r2SCAN+rVV10 run on (001)-stacked superlattice of perovskite-structured CaTiO3 and CaZrO3, 1 and 1 cation planes in turn, stress-free, space group P21 (remark: not checked against measurements) finished: mean calcium–ligand distance = 2.450 Å, shortest nearest-neighbour bond length at Ca sites = 2.291 Å, effective coordination number (ECoN) of Ca = 6.9, max. Ca displacement from ideal site = 0.36 Å, mean titanium–ligand distance = 1.954 Å, shortest nearest-neighbour bond length at Ti sites = 1.878 Å